DFT results

compound, system, theory, remark, base-10 logarithm of the uptake rate on Ru(0001) relative to SiOCH at 150 °C, base-10 logarithm of the uptake rate on Ru(0001) relative to SiOCH at 250 °C, base-10 logarithm of the uptake rate on Ru(0001) relative to SiOCH at 350 °C
"uncovered Ru(0001) compared with a SiOCH surrogate, methylated amorphous SiO2 carrying 2.8 Si-bound CH3 and 1.4 OH per nm²", "initial uptake of RuO4 after the inhibitor 1,3-dimethylimidazol-2-ylidene (100 Pa; a layer with a one-molecule gap in each cell wherever it stays), precursor gas at 10 Pa", transition-state theory on r²SCAN+rVV10 (no better than guessing on published processes), "this method missed its lab check on sticking probabilities; first steps on ideal surfaces, not a film's selectivity; one patch of a glass that a learned potential made; the slab may have a lower form; this approach missed its lab check on selectivity; uptake on Ru(0001) may be too high; uptake on SiOCH may be too low", 13.2, 11.5, 10.2